Q: What does r2SCAN give for Y2AuIn (space group Fm-3m)?
A: The mean Bader basin volume (Y) is 16.9 Å³, the mean Bader basin volume (Au) is 33.0 Å³ and the mean Bader basin volume (In) is 33.2 Å³.

Task: estimate the r²SCAN+U result for AgCu2F6 (space group P21/c).
Answer: mean Bader basin volume (Ag) 15.2 Å³, mean Bader basin volume (Cu) 9.4 Å³ and mean Bader basin volume (F) 13.2 Å³